Calculated properties

According to DFT (r2SCAN), MoNiB (space group Pnma) has a mean atoms-in-molecules (AIM) basin volume for Mo of 12.3 Å^3, a mean atoms-in-molecules (AIM) basin volume for Ni of 9.8 Å^3 and a mean atoms-in-molecules (AIM) basin volume for B of 8.5 Å^3.
According to DFT (r2SCAN), LaNi2In (space group Pmma) has a mean atoms-in-molecules (AIM) basin volume for La of 22.3 Å^3, a mean atoms-in-molecules (AIM) basin volume for Ni of 14.5 Å^3 and a mean atoms-in-molecules (AIM) basin volume for In of 26.0 Å^3.
At the DFT (r2SCAN) level, Cs₂UO₂(P₂O₇) (space group #59) shows a mean atoms-in-molecules (AIM) basin volume for Cs of 36.8 Å^3, a mean atoms-in-molecules (AIM) basin volume for U of 15.1 Å^3, a mean atoms-in-molecules (AIM) basin volume for P of 3.0 Å^3 and a mean atoms-in-molecules (AIM) basin volume for O of 17.4 Å^3.
At the DFT (r2SCAN) level, Ca2RhTiO6 (space group P21/c) shows a mean atoms-in-molecules (AIM) basin volume for Ca of 11.2 Å^3, a mean atoms-in-molecules (AIM) basin volume for Rh of 10.6 Å^3, a mean atoms-in-molecules (AIM) basin volume for Ti of 6.7 Å^3 and a mean atoms-in-molecules (AIM) basin volume for O of 12.0 Å^3.
According to DFT (r2SCAN), MnFeAl₂ (space group #25) has a mean atoms-in-molecules (AIM) basin volume for Mn of 15.2 Å^3, a mean atoms-in-molecules (AIM) basin volume for Fe of 16.3 Å^3 and a mean atoms-in-molecules (AIM) basin volume for Al of 11.0 Å^3.
According to r2SCAN+rVV10, LiSr₂InI₆ (space group #146) has a mean atoms-in-molecules (AIM) basin volume for Li of 4.4 Å^3, a mean atoms-in-molecules (AIM) basin volume for Sr of 20.8 Å^3, a mean atoms-in-molecules (AIM) basin volume for In of 31.6 Å^3 and a mean atoms-in-molecules (AIM) basin volume for I of 55.5 Å^3.
According to r2SCAN+U, Cs2UI5Br (space group Cm) has a mean atoms-in-molecules (AIM) basin volume for Cs of 43.4 Å^3, a mean atoms-in-molecules (AIM) basin volume for U of 21.4 Å^3, a mean atoms-in-molecules (AIM) basin volume for I of 54.5 Å^3 and a mean atoms-in-molecules (AIM) basin volume for Br of 44.8 Å^3.
According to DFT (r2SCAN), FeIr (space group I41/amd) has a mean atoms-in-molecules (AIM) basin volume for Fe of 9.7 Å^3 and a mean atoms-in-molecules (AIM) basin volume for Ir of 16.8 Å^3.
According to DFT (r2SCAN), RbEu(SO4)2 (space group C2/c) has a mean atoms-in-molecules (AIM) basin volume for Rb of 25.4 Å^3, a mean atoms-in-molecules (AIM) basin volume for Eu of 14.8 Å^3, a mean atoms-in-molecules (AIM) basin volume for S of 3.4 Å^3 and a mean atoms-in-molecules (AIM) basin volume for O of 15.3 Å^3.
According to DFT (r2SCAN), Pd₆B (space group #15) has a mean atoms-in-molecules (AIM) basin volume for Pd of 15.5 Å^3 and a mean atoms-in-molecules (AIM) basin volume for B of 5.3 Å^3.
According to DFT (r2SCAN), La₂CF₂ (space group #164) has a mean atoms-in-molecules (AIM) basin volume for La of 20.6 Å^3, a mean atoms-in-molecules (AIM) basin volume for C of 21.7 Å^3 and a mean atoms-in-molecules (AIM) basin volume for F of 14.2 Å^3.
According to DFT (r2SCAN), TaVCr₄ (space group #216) has a mean atoms-in-molecules (AIM) basin volume for Ta of 15.5 Å^3, a mean atoms-in-molecules (AIM) basin volume for V of 11.0 Å^3 and a mean atoms-in-molecules (AIM) basin volume for Cr of 12.9 Å^3.
At the DFT (r2SCAN) level, CsNa₂CuO₂ (space group #58) shows a mean atoms-in-molecules (AIM) basin volume for Cs of 34.6 Å^3, a mean atoms-in-molecules (AIM) basin volume for Na of 9.3 Å^3, a mean atoms-in-molecules (AIM) basin volume for Cu of 21.9 Å^3 and a mean atoms-in-molecules (AIM) basin volume for O of 19.0 Å^3.
At the r2SCAN+rVV10 level, LaScTe3 (space group Pnma) shows a mean atoms-in-molecules (AIM) basin volume for La of 23.3 Å^3, a mean atoms-in-molecules (AIM) basin volume for Sc of 11.7 Å^3 and a mean atoms-in-molecules (AIM) basin volume for Te of 40.9 Å^3.
At the DFT (r2SCAN) level, YNiZn₄ (space group #51) shows a mean atoms-in-molecules (AIM) basin volume for Y of 16.0 Å^3, a mean atoms-in-molecules (AIM) basin volume for Ni of 15.0 Å^3 and a mean atoms-in-molecules (AIM) basin volume for Zn of 16.5 Å^3.
At the DFT (r2SCAN) level, CePdCuGe₂ (space group #119) shows a mean atoms-in-molecules (AIM) basin volume for Ce of 20.8 Å^3, a mean atoms-in-molecules (AIM) basin volume for Pd of 19.3 Å^3, a mean atoms-in-molecules (AIM) basin volume for Cu of 14.3 Å^3 and a mean atoms-in-molecules (AIM) basin volume for Ge of 18.8 Å^3.
At the DFT (r2SCAN) level, TaVB₄ (space group #191) shows a mean atoms-in-molecules (AIM) basin volume for Ta of 11.1 Å^3, a mean atoms-in-molecules (AIM) basin volume for V of 8.2 Å^3 and a mean atoms-in-molecules (AIM) basin volume for B of 7.9 Å^3.
At the DFT (r2SCAN) level, AgZn₂ (space group #12) shows a mean atoms-in-molecules (AIM) basin volume for Ag of 17.5 Å^3 and a mean atoms-in-molecules (AIM) basin volume for Zn of 13.9 Å^3.
At the DFT (r2SCAN) level, YIrGa (space group Pnma) shows a mean atoms-in-molecules (AIM) basin volume for Y of 14.6 Å^3, a mean atoms-in-molecules (AIM) basin volume for Ir of 26.7 Å^3 and a mean atoms-in-molecules (AIM) basin volume for Ga of 15.5 Å^3.
At the DFT (r2SCAN) level, LaCuSnS3 (space group P21/m) shows a mean atoms-in-molecules (AIM) basin volume for La of 21.0 Å^3, a mean atoms-in-molecules (AIM) basin volume for Cu of 12.9 Å^3, a mean atoms-in-molecules (AIM) basin volume for Sn of 24.6 Å^3 and a mean atoms-in-molecules (AIM) basin volume for S of 26.9 Å^3.
At the DFT (r2SCAN) level, Rb2KTlF6 (space group C2/m) shows a mean atoms-in-molecules (AIM) basin volume for Rb of 27.6 Å^3, a mean atoms-in-molecules (AIM) basin volume for K of 18.7 Å^3, a mean atoms-in-molecules (AIM) basin volume for Tl of 14.9 Å^3 and a mean atoms-in-molecules (AIM) basin volume for F of 17.7 Å^3.
According to DFT (r2SCAN), CuInBi (space group F-43m) has a mean atoms-in-molecules (AIM) basin volume for Cu of 16.3 Å^3, a mean atoms-in-molecules (AIM) basin volume for In of 24.0 Å^3 and a mean atoms-in-molecules (AIM) basin volume for Bi of 30.7 Å^3.
According to r2SCAN+rVV10, K₂TiTe₂Se (space group #2) has a mean atoms-in-molecules (AIM) basin volume for K of 23.1 Å^3, a mean atoms-in-molecules (AIM) basin volume for Ti of 12.0 Å^3, a mean atoms-in-molecules (AIM) basin volume for Te of 57.1 Å^3 and a mean atoms-in-molecules (AIM) basin volume for Se of 42.4 Å^3.
At the DFT (r2SCAN) level, AgCu2GeS4 (space group I-42m) shows a mean atoms-in-molecules (AIM) basin volume for Ag of 20.4 Å^3, a mean atoms-in-molecules (AIM) basin volume for Cu of 13.5 Å^3, a mean atoms-in-molecules (AIM) basin volume for Ge of 13.3 Å^3 and a mean atoms-in-molecules (AIM) basin volume for S of 23.4 Å^3.
According to DFT (r2SCAN), B19 ZrPd has a mean atoms-in-molecules (AIM) basin volume for Zr of 14.8 Å^3 and a mean atoms-in-molecules (AIM) basin volume for Pd of 21.8 Å^3.
At the r2SCAN+rVV10 level, Bi₃SbSe₃ (space group #11) shows a mean atoms-in-molecules (AIM) basin volume for Bi of 26.1 Å^3, a mean atoms-in-molecules (AIM) basin volume for Sb of 33.1 Å^3 and a mean atoms-in-molecules (AIM) basin volume for Se of 36.6 Å^3.
At the r2SCAN+rVV10 level, CsUTaS₆ (space group #149) shows a mean atoms-in-molecules (AIM) basin volume for Cs of 39.3 Å^3, a mean atoms-in-molecules (AIM) basin volume for U of 17.3 Å^3, a mean atoms-in-molecules (AIM) basin volume for Ta of 11.9 Å^3 and a mean atoms-in-molecules (AIM) basin volume for S of 32.0 Å^3.
At the DFT (r2SCAN) level, LaGa (space group Pm-3m) shows a mean atoms-in-molecules (AIM) basin volume for La of 24.8 Å^3 and a mean atoms-in-molecules (AIM) basin volume for Ga of 28.9 Å^3.
At the DFT (r2SCAN) level, La3Pd4Ag2 (space group C2/m) shows a mean atoms-in-molecules (AIM) basin volume for La of 22.7 Å^3, a mean atoms-in-molecules (AIM) basin volume for Pd of 23.0 Å^3 and a mean atoms-in-molecules (AIM) basin volume for Ag of 22.3 Å^3.
According to DFT (r2SCAN), NiRh₂B₂ (space group #15) has a mean atoms-in-molecules (AIM) basin volume for Ni of 9.5 Å^3, a mean atoms-in-molecules (AIM) basin volume for Rh of 13.7 Å^3 and a mean atoms-in-molecules (AIM) basin volume for B of 6.5 Å^3.
At the r2SCAN+rVV10 level, Rb3AcBr6 (space group P21/c) shows a mean atoms-in-molecules (AIM) basin volume for Rb of 29.6 Å^3, a mean atoms-in-molecules (AIM) basin volume for Ac of 25.4 Å^3 and a mean atoms-in-molecules (AIM) basin volume for Br of 46.9 Å^3.
At the DFT (r2SCAN) level, Na₆Ca₃U₂O₁₂ (space group #5) shows a mean atoms-in-molecules (AIM) basin volume for Na of 8.6 Å^3, a mean atoms-in-molecules (AIM) basin volume for Ca of 11.7 Å^3, a mean atoms-in-molecules (AIM) basin volume for U of 14.4 Å^3 and a mean atoms-in-molecules (AIM) basin volume for O of 17.4 Å^3.